First-principles data

1. bare bixbyite In2O3(111), recoil ejection of O from the surface, T = 0 K, cell area A = 1.78 nm², outward recoil ⊥ surface, outermost O bound to 3 substrate In atoms: r²SCAN mean length of its O-In bonds to the surface (before the kick) 2.14 Å, Bader charge of the kicked O (before the kick) -1.22 e, mean Bader charge of the In bonded to it (before the kick) 1.90 e